Task: estimate the r2SCAN+rVV10 result for orthorhombic Cs2BeHfSe4 [Fddd, orthorhombic].
Answer: average Bader volume per Cs atom 40.4 Å3, average Bader volume per Be atom 2.6 Å3, average Bader volume per Hf atom 15.6 Å3 and average Bader volume per Se atom 42.6 Å3